DFT results

Compound & Space group & Case & Theory & Formation energy with the Fermi level at midgap [eV] \\
\hline
1T-HfS2 & P-3m1 & Nb on Hf's site, in the growth that favours it most & r2SCAN+rVV10 with HSE06 band edges & 0.50 \\
γ-dicalcium germanate & - & substitutional Cl on the O site (Cl(O)), 8d site (0.16, 0.54, 0.28), growth conditions most favorable to the defect & r2SCAN with HSE06 band edges & 0.83 \\